First-principles data

RbSb4O6I (P6/mmm) by HSE06 with spin-orbit coupling => direct–fundamental bandgap difference ΔEg in HSE06 with SOC 0.32 eV
orthorhombic cesium lead bromide (Pnma, no. 62) by HSE06 with spin-orbit coupling => direct–fundamental bandgap difference ΔEg in HSE06 with SOC 0.00 eV